Calculated properties

r2SCAN gives tin monophosphide (space group P4/mmm) a mean Bader charge (Sn) of 0.61 e and a mean Bader charge (P) of -0.61 e.
r2SCAN predicts that Ti3AgN (space group Cmcm) has a states at the Fermi level per eV per atom of its element (Ti 3d) of 1.10, a states at the Fermi level per eV per atom of its element (Ag 4d) of 0.13 and a states at the Fermi level per eV per atom of its element (N 2p) of 0.043.
r2SCAN predicts that Ca$_{3}$Ni$_{2}$Zn$_{7}$ (space group R$\bar{3}$m) has a formation energy of -0.26 eV per atom.
r²SCAN+U gives Ba2YCr3O7 (space group Pmmm) an electrons per atom (filled shells, O 2p) of 5.1 and a band centre from the valence band top (filled shells, O 2p) of -3.93 eV.